First-principles data

At the BEEF-vdW level, Nb4AlC2P (11-20) (P-6m2, #187) (slab thickness = 6.4 Å) shows a work function of 4.01 eV.
At the SG4 level, CaAu2AgZn2 (11-20) (P-3m1, #164) (slab thickness = 8.9 Å) shows a work function of 3.85 eV.